Computed values

| Crystal | Space group | System | Theory | Remark | Result |
|---|---|---|---|---|---|
| α-Al₂O₃ | - | carbon–lanthanum complex (C_O–La_Al), charge +1, spin 1/2, about C1 symmetry, nucleus: O with 4 Al at 1.83 to 1.97 Å, 2.6 Å from the atom with the most spin | DFT-HSE06 | this charge is never the stable one | ¹⁷O isotropic hyperfine coupling constant -24.2 MHz; anisotropic ¹⁷O hyperfine coupling constant b (A∥ = a + 2b) -7.02 MHz; CQ(¹⁷O) 2.53 MHz; electric field gradient asymmetry parameter 0.89; net unpaired spin inside the atomic Voronoi polyhedron 0.043 electrons; PAW-sphere s spin population of the atom 0.003 electrons |
| HfZrO4 | Pc | N on O's site next to Ti on Hf's site, polar orthorhombic phase, Hf and Zr in alternate (001) planes, charge 0, spin 1/2, on the O site with 2 Hf and 1 Zr at a mean 2.11 Å, about C1 symmetry, nucleus: O with 1 Hf at 2.05 Å, 1 Ti at 2.07 Å and 1 Zr at 2.16 Å, 2.62 Å from the atom with the most spin | PBEsol on HSE06 geometries | this charge is never the stable one | ¹⁷O isotropic hyperfine coupling constant -7.49 MHz; anisotropic ¹⁷O hyperfine coupling constant b (A∥ = a + 2b) -9.21 MHz; net unpaired spin inside the atomic Voronoi polyhedron 0.058 electrons |
| monoclinic HfO₂ | P2₁/c, no. 14 | substitutional mercury impurity at the hafnium site, charge -3, spin 1/2, about C1 symmetry, nucleus: O with 3 Hf at 2.07 to 2.16 Å, 2.64 Å from the atom with the most spin | DFT-HSE06 | this charge is never the stable one | ¹⁷O isotropic hyperfine coupling constant -47.2 MHz; anisotropic ¹⁷O hyperfine coupling constant b (A∥ = a + 2b) -4.83 MHz; CQ(¹⁷O) 0.63 MHz; electric field gradient asymmetry parameter 0.83; net unpaired spin inside the atomic Voronoi polyhedron 0.051 electrons; PAW-sphere s spin population of the atom 0.005 electrons |
| m-ZrO₂ | - | tantalum–hydrogen complex (Ta_Zr–Hᵢ), charge -1, spin 1/2, about C1 symmetry, nucleus: O with 2 Zr at 2.03 to 2.16 Å and 1 Ta at 2.07 Å, 2.07 Å from the atom with the most spin | PBEsol on HSE06 geometries | - | ¹⁷O isotropic hyperfine coupling constant 5.47 MHz; anisotropic ¹⁷O hyperfine coupling constant b (A∥ = a + 2b) -1.46 MHz; CQ(¹⁷O) -1.12 MHz; net unpaired spin inside the atomic Voronoi polyhedron 0.031 electrons |
| monoclinic Ga₂O₃ | - | magnesium–zinc complex (Mg_Ga–Zn_Ga), charge 0, spin 1, on the Ga site with 4 O at a mean 1.84 Å and the Ga site with 6 O at a mean 2.00 Å, about C1 symmetry, nucleus: O with 3 Ga at 1.86 to 2.00 Å, 2.49 Å from the atom with the most spin | r²SCAN on HSE06 geometries | the ground state is unsure; in a test radical the isotropic part was over 25% off the all-electron value | ¹⁷O isotropic hyperfine coupling constant -19.8 MHz; anisotropic ¹⁷O hyperfine coupling constant b (A∥ = a + 2b) -13.9 MHz |
| tetragonal HfSiO₄ | I4₁/amd, no. 141 | substitutional nickel impurity at the hafnium site, charge -1, spin 3/2, about Cs symmetry, nucleus: O with 1 Si at 1.62 Å, 1 Ni at 1.99 Å and 1 Hf at 2.20 Å, 1.99 Å from the atom with the most spin | DFT-HSE06 | - | ¹⁷O isotropic hyperfine coupling constant -26.1 MHz; anisotropic ¹⁷O hyperfine coupling constant b (A∥ = a + 2b) -5.11 MHz; CQ(¹⁷O) 3.91 MHz; electric field gradient asymmetry parameter 0.83; net unpaired spin inside the atomic Voronoi polyhedron 0.077 electrons; PAW-sphere s spin population of the atom 0.009 electrons |
| cubic Y₂O₃ | Ia-3, no. 206 | silicon–vacancy complex (Si_Y–V_O), charge 0, spin 1/2, on the Y site with 6 O at a mean 2.28 Å, about C1 symmetry, nucleus: O with 1 Si at 1.69 Å and 3 Y at 2.42 to 2.47 Å, 1.69 Å from the atom with the most spin | DFT-HSE06 | this charge is never the stable one | ¹⁷O isotropic hyperfine coupling constant -4.97 MHz; anisotropic ¹⁷O hyperfine coupling constant b (A∥ = a + 2b) -7.28 MHz; CQ(¹⁷O) -2.66 MHz; electric field gradient asymmetry parameter 0.28; net unpaired spin inside the atomic Voronoi polyhedron 0.048 electrons; PAW-sphere s spin population of the atom 0.001 electrons |
| cubic magnesium oxide MgO | Fm-3m, no. 225 | aluminum–titanium complex (Al_Mg–Ti_Mg), charge +1, spin 1, about C2v symmetry, nucleus: O with 5 Mg at 2.08 to 2.12 Å and 1 Ti at 2.14 Å, 2.14 Å from the atom with the most spin, mean of 2 alike | r²SCAN on HSE06 geometries | in a test radical the isotropic part was over 25% off the all-electron value | ¹⁷O isotropic hyperfine coupling constant -2.74 MHz; anisotropic ¹⁷O hyperfine coupling constant b (A∥ = a + 2b) -1.91 MHz |
| α-quartz SiO₂ | - | phosphorus–tin complex (P_Si–Sn_Si), charge 0, spin 1/2, about C1 symmetry, nucleus: O with 1 Si at 1.59 Å and 1 Sn at 1.97 Å, 1.97 Å from the atom with the most spin | PBEsol on HSE06 geometries | - | ¹⁷O isotropic hyperfine coupling constant -57.6 MHz; anisotropic ¹⁷O hyperfine coupling constant b (A∥ = a + 2b) -4.67 MHz; CQ(¹⁷O) -5.21 MHz; net unpaired spin inside the atomic Voronoi polyhedron 0.034 electrons |
| wurtzite ZnO | P63mc | Ag on Zn's site next to N on O's site, charge +2, spin 1, about Cs symmetry, nucleus: O with 4 Zn at 1.90 to 2.01 Å, 2.86 Å from the atom with the most spin, mean of 2 alike | DFT-HSE06 | - | ¹⁷O isotropic hyperfine coupling constant -4.38 MHz; anisotropic ¹⁷O hyperfine coupling constant b (A∥ = a + 2b) -1.65 MHz; CQ(¹⁷O) -1.53 MHz; electric field gradient asymmetry parameter 0.77; net unpaired spin inside the atomic Voronoi polyhedron 0.020 electrons; PAW-sphere s spin population of the atom 0.001 electrons |
| antiferrodistortive SrTiO₃ | - | substitutional iridium impurity at the titanium site, charge +1, spin 1, about C1 symmetry, nucleus: O with 1 Ti at 1.94 Å, 1 Ir at 1.98 Å and 2 Sr at 2.68 to 2.69 Å, 1.98 Å from the atom with the most spin | r²SCAN on HSE06 geometries | some of the distortion may be the host's own; in a test radical the isotropic part was over 25% off the all-electron value | ¹⁷O isotropic hyperfine coupling constant -2.62 MHz; anisotropic ¹⁷O hyperfine coupling constant b (A∥ = a + 2b) -3.95 MHz |